First-principles data

[PBEsol] Cu2ZnGaTe4 [I-4], +1% uniaxial strain along [100]: volume = 26.4 Å³ per atom
[HSE06] HgLiPtV [F-43m], on the lattice of LiVPtZn: calculated band gap = 0.94 eV
[PBEsol] SrCaFeN2 [C2/m] (remark: not the ground state): density of electronic states g(E) within roughly 0.2 eV on either side of the Fermi level = 0.196 states/eV per atom, near-E_F spin polarization = 26.85 %, largest local spin magnetic moment μ_spin = 1.394 μ_B
[HSE06] Ge2Nb2O7 [C2/m]: formation enthalpy = -2.07 eV/atom
[SevenNet-0 (machine-learned potential)] Co2FeMnNi [Fmm2], +2.4% biaxial strain in the (001) plane (remark: doubtful: it relaxed to a cell whose proportions differ from the given one's by over 8%): strain energy = 17.75 meV/atom, mean in-plane stress σ_∥ (positive = tensile) = 9.019 GPa
[SOGGA] Ge2Ta [Pnma] (remark: doubtful: it includes the strain energy of another functional's geometry): formation enthalpy = -0.29 eV/atom
[HSE06] Au3B2Yb [P6/mmm]: density of electronic states g(E) within roughly 0.2 eV on either side of the Fermi level = 0.360 states/eV per atom
[PBEsol] Ba3O9SrTa2 [P-3m1]: formation enthalpy = -3.10 eV/atom
[HSE06@PBE] MgO6Sn5 [P4mm]: calculated band gap = 1.13 eV
[r2SCAN] CoSiZr [Pnma], +3% biaxial strain in the (100) plane: cell length a = 6.334 Å, length of lattice vector b = 3.961 Å, c-axis length = 7.286 Å, theoretical density = 6.476 g/cm³, nearest-neighbor distance averaged over all atoms = 2.465 Å, shortest Co nearest-neighbour distance = 2.307 Å
[PET-OMat-S (machine-learned potential)] Hf2PtSi2 [Immm]: volume = 16.7 Å³ per atom
[r2SCAN] C6Ta3Ti2W [P-3m1], +1% uniaxial strain along [11-20]: cell length a = 3.120 Å, c-axis length = 15.19 Å, theoretical density = 11.53 g/cm³, nearest-neighbor distance averaged over all atoms = 2.191 Å, shortest Ti nearest-neighbour distance = 2.185 Å, distance from titanium to the furthest atom in its first coordination sphere = 2.210 Å
[PBEsol+DMFT] AlRhSr2 [R3m]: calculated band gap = 0.00 eV
[PBEsol] Zn3Hg2S4Te [Imm2], +1.6% biaxial strain in the (001) plane: volume = 23.4 Å³ per atom
[GW (G₀W₀@PBEsol)] CaMgRb2Sb2 [P-4m2], +0.5% uniaxial strain along [001]: calculated band gap = 1.81 eV
[SevenNet-0 (machine-learned potential)] CuInO4Sb [Imma]: volume = 13.9 Å³ per atom